Task: estimate the LDA result for a neutral Zr vacancy in beta-ZrNI (supercell size: 24 atoms) (remark: doubtful: the moment doesn't fit the electron count, so bands are partly filled on this k-mesh).
Answer: net spin moment of the cell 1.412 μB and largest spin moment on one atom 0.348 μB

Q: What does r2SCAN+D3(BJ) give for an atomically thin sheet of tetragonal GeS2 (P4_2/nmc) (4 ML) (remark: doubtful)?
A: The hole mass (harmonic mean over directions) is 0.693 m_e.

Task: estimate the PBEsol result for the (001) surface of eta-AuSn4 (Ccce) (13.3 Å film).
Answer: work function 4.21 eV

Q: What does PBEsol give for the (110) surface plane of 3C-SiC (F-43m) (H-terminated 9.2 Å slab)?
A: The computed band gap is 1.90 eV.
Measurements on bulk SiC (3C, F-43m) find a band gap of 2.42 eV (indirect, cryogenic temperature).